DFT results

Calculations on Te-site Sb (Sb_Te) (site 3 of 3) in trigonal Hf3ZrS5Te3 [P3m1] (site fraction 1/12) with HSE06+D3(BJ) yield a DOS within ~0.4 eV of EF of 0.146 states/eV per atom.

With DFT (r2SCAN), we obtain for a neutral Ti-on-Hf antisite defect (Ti_Hf) (site 1 of 3) in hexagonal Hf5TiN6 [P-6m2] (48-atom host supercell) a DOS within ~0.4 eV of EF of 0.258 states/eV per atom.

Calculations on a neutral Ag vacancy (V_Ag) (5-fold site) in tetragonal Sr2Ag3AlSn4 [P-4m2] (30-atom cell, chemical potentials of the pure elements) with hybrid DFT (HSE06) (remark: doubtful: it includes the strain energy of another functional's geometry) yield a formation enthalpy of 0.64 eV.

With TM, we obtain for a neutral Co vacancy (V_Co) in tetragonal Nb2RhCo2 [P4/mbm] (30-atom host supercell) a DOS within ~0.4 eV of EF of 0.912 states/eV per atom.

Calculations on orthorhombic TaMoB [Cmcm] with BEEF-vdW (remark: doubtful: it includes the strain energy of another functional's geometry) yield a heat of formation of -0.55 eV atom⁻¹.

Calculations on tetragonal LaRhPdP2 [P4/nmm] with r2SCAN+SOC yield a V/N of 17.5 Å^3/atom.

With PET-OMAD-S (machine-learned potential), we obtain for the (110) facet of tetragonal SrAuAs [I41md] (d_slab = 7.7 Å) a surface energy of 0.64 J m-2.

Calculations on the (100) facet of tetragonal FrNaH2 [P4/nmm] (d_slab = 18.0 Å) with r2SCAN+SOC yield a computed Eg (direct) of 3.023 eV.

Calculations on hexagonal Zr3CoNi2Al3 [P-62m] with SevenNet-0 (machine-learned potential) yield a modulus of rigidity (Hill average) of 12.58 GPa, a VRH Young's modulus of 36.45 GPa, an elastic stiffness constant C11 of 144.4 GPa, an elastic stiffness constant C12 of 122.0 GPa, an elastic stiffness constant C13 of 115.2 GPa and an elastic stiffness constant C33 of 113.4 GPa.

With PET-OMat-S (machine-learned potential), we obtain for the (100) facet of tetragonal Hf2Rh2Au [P4/mbm] (d_slab = 3.7 Å) a surface energy of 1.59 J m-2.

Calculations on a nanosheet of rhombohedral platinum disulphide [R-3m] (2 monolayers) with rev-vdW-DF2 (remark: doubtful) yield a conduction-band effective mass of 0.36 m_e.

With DFT-PBEsol, we obtain for a neutral Sc vacancy (V_Sc) (next to 2 Ge, 3 Se and 1 Te) in monoclinic Sc4GeTeSe2 [P2/m] (32-atom host supercell) a DOS within ~0.4 eV of EF of 0.378 states/eV per atom.

With SevenNet-0 (machine-learned potential), we obtain for monoclinic Ag4Hg2Sn2Se7S [Pm] a speed of sound (shear waves, polycrystal) of 1.180 km s⁻¹ and an elastic-constant Debye temperature TD of 129.9 K.

Calculations on Ge-site Sn (Sn_Ge) in tetragonal Ti3Ge [I4/mmm] (site fraction 1/9) with SevenNet-0 (machine-learned potential) yield a substitution energy E_sub of 0.46 eV.

With hybrid DFT (HSE06), we obtain for Zn-site Ru (Ru_Zn) in Ti2ZnN MAX phase (site fraction 1/8) a substitution energy E_sub of 0.34 eV.

With r2SCAN-L, we obtain for a nanosheet of monoclinic TaMo3Se8 [Pm] (1L) an E_vac − EF of 5.33 eV.

Calculations on rhombohedral GaGeSe [R-3m] with r2SCAN+D3(BJ) yield a heat of formation of -0.45 eV atom⁻¹.

With r2SCAN-L, we obtain for Ti-site Rh (Rh_Ti) in AlB2-type titanium diboride [P6/mmm] (site fraction 1/8) a DOS within ~0.4 eV of EF of 0.238 states/eV per atom.

With DFT (r2SCAN), we obtain for the (101) surface of Ti5Rh4Pt [P4/mmm] (8.6 Å film) a computed VBM–CBM gap of 0.00 eV.

With hybrid DFT (HSE06), we obtain for the (001) facet of tetragonal titanium orthosilicate [P-421m] (d_slab = 11.4 Å) a mean distance to the closest neighbouring atom of 1.778 Å, a z_max − z_min of the slab's atomic positions of 9.747 Å and a shortest nearest-neighbor distance of 1.716 Å.

With PET-OMAD-S (machine-learned potential), we obtain for orthorhombic WRh2 [Pnma] (remark: without LO-TO splitting) a highest-frequency Γ mode without LO–TO splitting of 248 cm^-1.

Calculations on the (10-11) facet of rhombohedral RhPt2Sn4 [R-3m] (d_slab = 7.2 Å) with hybrid DFT (HSE06) yield a computed VBM–CBM gap of 0.00 eV.

Calculations on monoclinic MoCrAs4 [Cm] with DFT (r2SCAN) yield a lattice constant a of 8.968 Å, a lattice parameter b of 3.272 Å, a lattice constant c of 7.575 Å, a mass density of 7.706 g/cm³, a mean distance to the closest neighbouring atom of 2.507 Å and an interaxial angle β in the conventional cell of 119.8 °.

With DFT (r2SCAN), we obtain for the (100) facet of orthorhombic SnGeTe2 [Fdd2] (d_slab = 15.1 Å) a surface energy of 0.33 J m-2.